First-principles data

crystal  space group  theory  remark  energy of mixing from Ba4RhP and Ba4RhAs in the C2/m structure [meV/atom]
Ba8Rh2AsP  P-1  LDA  doubtful: it includes the strain energy of another functional's geometry  -0.619